First-principles data

Within r2SCAN meta-GGA, cleavage along a (100) plane doped with Zr at Cu sites in Cu (Fm3̄m) (Zr areal density 3.92 nm⁻², i.e. 1 per 4 in-plane primitive cells, uncharged cell, interlayer spacing 1.79 Å at the cut) (remark: not checked against measurements) is found to have a change in the work of rigid separation from the pure host value, per zirconium atom of 0.00 eV, a theoretical cohesive strength for rigid-block separation of 22.7 GPa and a change in peak cohesive stress (σ_max − σ_max,pure)/σ_max,pure of -3.7 %.